We ran r²SCAN+rVV10 on IrAsSe in Pca21, no. 29 (spin polarisation off) and found that its formation enthalpy is -0.63 eV per atom.

In the lab, GaS (P63/mmc) shows a formation enthalpy of -209.2 kJ/mol, or -1.0841 eV/atom (298 K). When GaS in R-3m is calculated with DFT-r2SCAN, the formation enthalpy is -0.77 eV per atom.

When In4Ge4O13F in Imm2, no. 44 (spin polarisation off) is calculated with DFT-r2SCAN, the formation enthalpy is -1.81 eV per atom.

We ran DFT-r2SCAN on Al7B18 in P6/mmm and found that its formation enthalpy is -0.01 eV per atom.

We ran DFT-r2SCAN on ordered Zr0.8Ti0.2N in I4/m, no. 87 and found that its formation enthalpy is -1.90 eV per atom.

We ran DFT-r2SCAN on CoCaSrN2 in C2/m, no. 12 and found that its formation enthalpy is -0.71 eV per atom.

We ran r²SCAN+rVV10 on Rb2(OH)I in P4mm and found that its formation enthalpy is -1.51 eV per atom.

We ran r²SCAN+rVV10 on BiNOF6 in Pa-3, no. 205 and found that its formation enthalpy is -1.59 eV per atom.

We ran HSE06+D3 on PtSnSe4 in P2/c and found that its formation enthalpy is -0.47 eV per atom.

We ran r²SCAN+rVV10 on Hg2Zn3Se5 in P21 and found that its formation enthalpy is -0.58 eV per atom.

We ran r²SCAN+U on AlCr12Rh7O48 in P1 and found that its formation enthalpy is -1.52 eV per atom.

When Ga2Na2SiP4 in P-421m, no. 113 is calculated with DFT-r2SCAN, the formation enthalpy is -0.43 eV per atom.

We ran DFT-PBEsol on InCa2N in Cmcm, no. 63 and found that its formation enthalpy is -0.76 eV per atom.

When MgInGaTe2Se2 in C2 is calculated with r²SCAN+rVV10, the formation enthalpy is -0.74 eV per atom.

When BaSr8La3O12 in P4/mmm is calculated with DFT-r2SCAN, the formation enthalpy is -2.92 eV per atom.

We ran DFT-r2SCAN on FeZrPo in F-43m, no. 216 and found that its formation enthalpy is -0.08 eV per atom.